Computed values

formula; space group; system; method; remark; result
Nb₂P₄O₁₅; P2₁; Mo on the Nb site, crystallographic site 2a located at 0.22, 0.98, 0.9; hybrid DFT (HSE06); -; "transition level above valence band (+1/0) 2.46 eV; transition level below conduction band (+1/0) 2.88 eV"
BaPdTeO₆; P312; F on the O site; r²SCAN with HSE06 band edges; -; "transition level above valence band (+1/0) 1.82 eV; transition level below conduction band (+1/0) 1.50 eV; transition level above valence band (0/-1) 2.95 eV; transition level below conduction band (0/-1) 0.37 eV"
K₂Ge(IO₃)₆; R-3; vacant O site, Wyckoff site 18f, x = 0.06, y = 0.54, z = 0.12; DD-RSH-CAM; further charges may be stable; "transition level above valence band (+2/0) 2.54 eV; transition level below conduction band (+2/0) 3.28 eV"
In2Se3; Cc; interstitial H; hybrid DFT (HSE06); -; "transition level above valence band (+1/0) 1.46 eV; transition level below conduction band (+1/0) 0.02 eV"
Na₃As; P6₃/mmc; O on the As site; r²SCAN with HSE06 band edges; -; "transition level above valence band (+1/0) 0.73 eV; transition level below conduction band (+1/0) 0.01 eV"
La₃Mo₄O₁₆F; P-1; H in an interstitial position; hybrid DFT (HSE06); -; "transition level above valence band (+1/0) 3.70 eV; transition level below conduction band (+1/0) 1.39 eV; transition level above valence band (0/-1) 4.76 eV; transition level below conduction band (0/-1) 0.33 eV"
Lu(SeO₃)F; P2₁/m; Cl on the O site, on the 2e position, fractional coordinates 0.08, 0.25, 0.47; hybrid DFT (HSE06); -; "transition level above valence band (+1/0) 2.34 eV; transition level below conduction band (+1/0) 3.08 eV; transition level above valence band (0/-1) 3.29 eV; transition level below conduction band (0/-1) 2.12 eV"
CaMg3SiN4; I41/a; Si on Mg's site, site 16f at 0.03 0.09 0.56; hybrid DFT (HSE06); further charges may be stable; "transition level above valence band (+2/+1) 3.20 eV; transition level below conduction band (+2/+1) 0.50 eV; transition level above valence band (+1/0) 3.46 eV; transition level below conduction band (+1/0) 0.24 eV"
ordered Mg₀.₇₅Zn₀.₂₅Te; P-43m; vacant Te site; r²SCAN+rVV10 with HSE06 band edges; -; "transition level above valence band (+2/0) 1.38 eV; transition level below conduction band (+2/0) 1.44 eV; transition level above valence band (0/-1) 2.39 eV; transition level below conduction band (0/-1) 0.43 eV; transition level above valence band (-1/-2) 2.63 eV; transition level below conduction band (-1/-2) 0.19 eV"
WN2; Fd-3m; interstitial H; hybrid DFT (HSE06); -; "transition level above valence band (+1/0) 1.38 eV; transition level below conduction band (+1/0) 0.00 eV"
21R-SiC; -; C self-interstitial; r²SCAN with HSE06 band edges; -; "transition level above valence band (+2/+1) 0.80 eV; transition level below conduction band (+2/+1) 1.94 eV; transition level above valence band (+1/0) 1.59 eV; transition level below conduction band (+1/0) 1.14 eV"
TiS₂; R-3m; vacant S site; r²SCAN+rVV10 with HSE06 band edges; further charges may be stable; "transition level above valence band (+2/+1) 0.64 eV; transition level below conduction band (+2/+1) 0.02 eV; transition level above valence band (+1/0) 0.65 eV; transition level below conduction band (+1/0) 0.00 eV"